α-CeAl3 (P63/mmc): theory against experiment

Band gap. Calculations give 0.00 eV with DFT (r2SCAN) and 0.00 eV with DFT (PBE). In the lab it is 0 eV (a metal, no gap).

Bulk modulus. Calculations give 68 GPa with DFT (PBE). Measurements give 46 GPa.

Density. Calculations give 4.33 g/cm³ with DFT (r2SCAN) and 4.44 g/cm³ with DFT (PBE). Measurements give 4.297 g/cm³ (X-ray density).